| Crystal | Space group | Functional | Result |
|---|---|---|---|
| SnCuTe2 | P2/m | r2SCAN+rVV10 | wavelength (dip in reflectance) 720 nm; reflectance (dip in reflectance) 42 % |
| InNi6As | P4/mmm | r2SCAN | mean Bader charge (Ni) -0.07 e; mean Bader charge (In) 0.54 e; mean Bader charge (As) -0.13 e |
| Zn15Pd | P-6m2 | r2SCAN | formation energy -0.1 eV per atom |
| ScY2Te4 | C2/m | r2SCAN+rVV10 | elastic constant (C44) 31.6 GPa; elastic constant (C55) 30.8 GPa; elastic constant (C66) 23.7 GPa; elastic constant (C15) -5.5 GPa; elastic constant (C25) 7.1 GPa; elastic constant (C35) 12.0 GPa |